Simulation summary

r2SCAN+rVV10 predicts that the reaction BCl3 → BCl2* + Cl* (opening one of the surface's Si-O bonds) on dried a-SiO₂ with strained, exposed Si sites and 1.4 free OH/nm² (lateral cell area: 1.45 nm²) (remark: one patch of a glass that a learned potential made; the slab has a lower form) has a B–O separation at the saddle point for the bond that forms of 2.24 angstrom, a Cl–Si separation at the saddle point for the bond that forms of 2.90 angstrom, a d_TS(B–Cl) of the bond cleaved in the reaction of 1.78 angstrom, a d_TS(O–Si) of the bond cleaved in the reaction of 1.72 angstrom, a lower limit of the transition-state imaginary frequency of 139 cm^-1 and a zero-point correction to the activation energy measured from the separated reactants of -0.01 eV.